{"compound": "shorted metal-ferroelectric-metal structure of Pca2_1 Hf0.5Zr0.5O2(001) with Mo(110) as top and bottom electrodes", "system": "8 cation planes thick, ordered alloy, bcc Mo strained to fit the film, single domain, polarization counted from cubic fluorite, with In in place of all the outermost cations and 1/2 O removed for each outermost cation at its top interface, polarized away from the top interface", "method": "RPBE on r2SCAN+rVV10 geometries", "remark": "not checked against measurements; an interface reacted", "change in conduction band offset at the top electrode relative to the stoichiometric interface [eV]": 1.64}
{"compound": "MFM capacitor at V = 0 (film: Pca21 Hf0.5Zr0.5O2 (001), both electrodes: IrO2 (100) with O termination)", "system": "8 cation planes thick, ordered alloy, rutile IrO2 strained to fit the film, abrupt single-domain model, polarization counted from cubic fluorite, with 1/2 O added for each outermost cation at its top interface, polarized toward the top interface", "method": "r2SCAN+rVV10", "remark": "not checked against measurements; an electrode reconstructed; the reference film became distorted at an interface", "change in conduction band offset at the top electrode relative to the stoichiometric interface [eV]": 2.65}
{"compound": "a shorted capacitor of polar (Pca21) Hf0.5Zr0.5O2 (001) between W(110) electrodes", "system": "8 cation planes thick, ordered alloy, bcc W strained to fit the film, abrupt single-domain model, polarization counted from cubic fluorite, with Sr in place of all the outermost cations and 1 O removed for each outermost cation at its top interface, polarized toward the top interface", "method": "RPBE on r2SCAN+rVV10 geometries", "remark": "not checked against measurements; the film became distorted at an interface", "change in conduction band offset at the top electrode relative to the stoichiometric interface [eV]": 0.58}
{"compound": "shorted metal-ferroelectric-metal structure of Pca2_1 ZrO2(111) with Ru(0001) as top and bottom electrodes", "system": "6 cation planes thick, hcp Ru strained to fit the film, abrupt single-domain model, polarization counted from cubic fluorite, with 1/2 O added for each outermost cation at its top interface, polarized toward the top interface", "method": "TASK on r2SCAN+rVV10 geometries", "remark": "not checked against measurements", "change in conduction band offset at the top electrode relative to the stoichiometric interface [eV]": 0.41}
{"compound": "tetragonal P4mm BaTiO3(001) ferroelectric capacitor with Pt(001) electrodes under short-circuit boundary conditions", "system": "17 cation planes thick, ending in TiO2, fcc Pt strained to fit the film, abrupt single-domain model, with Al in place of all the outermost cations at its top interface, polarized toward the top interface", "method": "TASK on r2SCAN+rVV10 geometries", "remark": "not checked against measurements; carriers spilled into the film in r2SCAN+rVV10, so barriers and fields reflect a pinned band edge, not the interface; carriers spilled into the film in r2SCAN+rVV10, so barriers and fields reflect a pinned band edge, not the interface in the reference capacitor", "change in conduction band offset at the top electrode relative to the stoichiometric interface [eV]": 0.07}
{"compound": "shorted metal-ferroelectric-metal structure of Pca2_1 HfO2(111) with Ru(0001) as top and bottom electrodes", "system": "6 cation planes thick, hcp Ru strained to fit the film, abrupt single-domain model, polarization counted from cubic fluorite, with 1 O added for each outermost cation at its top interface, polarized toward the top interface", "method": "r2SCAN+rVV10", "remark": "not checked against measurements", "change in conduction band offset at the top electrode relative to the stoichiometric interface [eV]": 0.71}
{"compound": "polar o-phase (Pca21) Hf0.5Zr0.5O2 (111) layer between two grounded Rh (111) contacts", "system": "6 cation planes thick, ordered alloy, fcc Rh strained to fit the film, abrupt single-domain model, polarization counted from cubic fluorite, with 1/2 F added for each outermost cation at its top interface, polarized away from the top interface", "method": "LDA on r2SCAN+rVV10 geometries", "remark": "not checked against measurements", "change in conduction band offset at the top electrode relative to the stoichiometric interface [eV]": 0.05}
{"compound": "shorted MIM capacitor with a wurtzite AlN(0001) dielectric and Pt(111) electrodes", "system": "8 cation planes thick, fcc Pt strained to fit the film, abrupt single-domain model, with 1 N removed and 1 O added for each outermost cation at its top interface, polarized toward the top interface", "method": "LDA on r2SCAN+rVV10 geometries", "remark": "not checked against measurements; an electrode reconstructed; an electrode reconstructed in the reference capacitor", "change in conduction band offset at the top electrode relative to the stoichiometric interface [eV]": -2.46}
{"compound": "TiN/Al0.67Sc0.33N/TiN stack in short circuit ((0001)-oriented wurtzite film, Ti-terminated (111) electrodes)", "system": "8 cation planes thick, ordered alloy with zigzag chains of the rarer cation, rock-salt TiN strained to fit the film, abrupt single-domain model, with 1 N removed and 1 O added for each outermost cation at its top interface, polarized toward the top interface", "method": "RPBE on r2SCAN+rVV10 geometries", "remark": "not checked against measurements; the electrode is strained by up to 5.6%; a band edge is near the Fermi level in r2SCAN+rVV10, so carriers may spill into the film", "change in conduction band offset at the top electrode relative to the stoichiometric interface [eV]": -1.60}
{"compound": "MFM capacitor at V = 0 (film: Pca21 Hf0.5Zr0.5O2 (001), both electrodes: TiN (111) with Ti termination)", "system": "8 cation planes thick, ordered alloy, rock-salt TiN strained to fit the film, abrupt single-domain model, polarization counted from cubic fluorite, with 1/2 H added for each outermost cation at its top interface, polarized toward the top interface", "method": "PBEsol on r2SCAN+rVV10 geometries", "remark": "not checked against measurements; the reference film became distorted at an interface", "change in conduction band offset at the top electrode relative to the stoichiometric interface [eV]": 0.96}
{"compound": "(001)-oriented SrRuO3/P4mm-PbTiO3/SrRuO3 heterostructure with RuO2-terminated electrodes under short-circuit boundary conditions", "system": "17 cation planes thick, ending in PbO, cubic perovskite SrRuO3 strained to fit the film, abrupt single-domain model, with Ca in place of all the outermost cations at its top interface, polarized away from the top interface", "method": "LDA on r2SCAN+rVV10 geometries", "remark": "not checked against measurements; sensitive to spin; a band edge is near the Fermi level in r2SCAN+rVV10, so carriers may spill into the film; a band edge is near the Fermi level in r2SCAN+rVV10, so carriers may spill into the film in the reference capacitor", "change in conduction band offset at the top electrode relative to the stoichiometric interface [eV]": 0.14}
{"compound": "shorted MIM capacitor with a wurtzite Al0.67Sc0.33N(0001) dielectric and W(110) electrodes", "system": "8 cation planes thick, ordered alloy with zigzag chains of the rarer cation, bcc W strained to fit the film, abrupt single-domain model, with 1 N added for each outermost cation at its top interface, polarized toward the top interface", "method": "LDA on r2SCAN+rVV10 geometries", "remark": "not checked against measurements", "change in conduction band offset at the top electrode relative to the stoichiometric interface [eV]": 0.42}